{"compound": "cleavage of the Ge-H bond in GeH2(GeH3)-H (Ge cluster model) by aqueous HF2⁻", "system": "with 3 extra water molecules treated explicitly, 1 mol L⁻¹ etchant, direct pathway involving no adduct", "method": "ωB97M-V/SMD//B3LYP-D4", "remark": "this method missed its lab check", "electronic energy of the pre-reaction complex with respect to the separated reactants [kJ mol⁻¹]": -18.9, "electronic energy of the transition state relative to the separated reactants (Ge-F forms, Ge-H breaks and H transfer) [kJ/mol]": 84.1, "electronic energy of the product complex relative to the isolated reactants [kJ mol⁻¹]": -20.3}
{"compound": "gas-phase dissociative ionization e⁻ + In(allyl)2 → In(allyl) + allyl⁺ + 2 e⁻", "method": "ωB97M-V//ωB97X-D3(BJ)", "remark": "not checked against measurements; a structure keeps a stray imaginary mode", "reaction threshold energy from thermochemistry at 0 K [eV]": 8.31}
{"compound": "W(110) (clean surface)", "system": "reaction Mo(CO)6 → Mo(CO)5* + CO* at a full inhibitor layer of aniline (bound by aniline → C6H6N* + ½ H2; 2.0 per nm²), simulation cell cross-section 1.48 nm²", "method": "optB88-vdW//r2SCAN+rVV10", "remark": "not checked against measurements; other bonds change too", "reaction energy with the products still adsorbed, referenced to the separated reactants [eV]": -3.79}
{"compound": "neutral H atom interacting with a neutral Pt atom in vacuum", "system": "most stable electronic state found, plus sign indicates excess positive charge on the Pt side", "method": "scalar-relativistic r2SCAN", "μ(R = 1.3 Å) [D]": 1.02}
{"compound": "substitutional fluorine impurity (F_O) in amorphous Ga2O3", "system": "O site, first coordination shell in the undefected structure: 3 Ga at 1.82, 1.84, 1.89 Å", "method": "HSE06 (relaxed in HSE06)", "remark": "a learned potential made the glass; not checked against measurements; one site in one model; the ion has left its site, so it's more like an interstitial near a neutral vacancy", "transition level ε(+1/-1) measured down from the CBM [eV]": 0.04}
{"compound": "pristine m-HfO2(-111) surface", "system": "band of the antisymmetric deformation of CH3 bonded to N (mixed with the umbrella of CH3 bonded to N; the higher in wavenumber of 2 such; 2 modes per cell) at the reacting site after the step SiMe3(NMe2) → SiMe3* + NMe2*, supercell cross-section 1.3 nm²", "method": "r2SCAN+rVV10", "remark": "the product may have lower forms", "participation of the named motion in the band [%]": 70}
{"compound": "gas-phase dissociative ionization e⁻ + Me2S2 → CH3SSCH2 + H⁺ + 2 e⁻", "system": "parent molecule: dimethyl disulfide", "method": "PBE0-D3(BJ)//ωB97X-D3(BJ)", "remark": "not checked against measurements", "reaction threshold energy from thermochemistry at 0 K [eV]": 17.53}
{"compound": "reaction Ru(C2H4)Cp(CO)2* → RuCp(CO)2* + C2H4* on Ru(10-11)", "method": "RPBE//rev-vdW-DF2", "remark": "a ligand is bound by another atom than usual; DFT didn't follow the whole path", "E_TS − E_IS, with the adsorbed reactant as initial state [eV]": 0.84}